DFT results

Q: What does r²SCAN give for Cd<sub>3</sub>SbBr<sub>3</sub> [Pm-3m] (-3.6% biaxial strain in the (111) plane, other dimensions held)?
A: The density of states within about 0.2 eV of the Fermi level is 0.114 states/eV per atom, the energy relative to the unstrained cell is 27.52 meV/atom and the mean in-plane stress, positive in tension is -4.404 GPa.